{"compound": "Na2TaBiO6", "space_group": "R3", "system": "(10-10) biaxial strain, ε = +1.6%", "method": "MACE-MPA-0 (machine-learned potential)", "remark": "doubtful", "strain energy per atom [meV/atom]": 4.551, "mean in-plane normal stress in the tension-positive convention [GPa]": 3.410}
{"compound": "FrRb2TaO4", "space_group": "I-42m", "system": "(001) biaxial strain, ε∥ = +2%, ε⊥ = 0", "method": "GGA-PBEsol", "strain energy per atom [meV/atom]": 4.078, "mean in-plane normal stress in the tension-positive convention [GPa]": 1.318}